## Sc2TiB6 [P6/mmm], (10-10) surface, 4.6 Å film
PBEsol results
specific surface energy: 3.23 J/m2

## TiRh8 [I4/mmm], (110) face, 5.7 Å slab
HSE06 results
remark: doubtful: it includes the strain energy of another functional's geometry
specific surface energy: 2.37 J/m2

## AuZn2Ga [P4/mmm], (110) surface, 12.3 Å film
HSE06 results
remark: doubtful: it includes the strain energy of another functional's geometry
specific surface energy: 0.43 J/m2

## Sc4HfAl2 [R-3m], (0001) face, 21.8 Å slab
r²SCAN+SOC results
specific surface energy: 1.28 J/m2

## Hf4CuZn [P4/mcc], (101) surface, 5.9 Å film
PBEsol results
specific surface energy: 1.97 J/m2

## PtPd8As2 [C2/m], (110) face, 3.8 Å slab
PBEsol results
specific surface energy: 1.52 J/m2

## Mg4ScSe5 [I4/mmm], (100) face, 3.8 Å slab
PBEsol results
specific surface energy: 0.70 J/m2

## La3Cu [Pnma], (100) face, 10.5 Å slab
PBEsol results
specific surface energy: 0.93 J/m2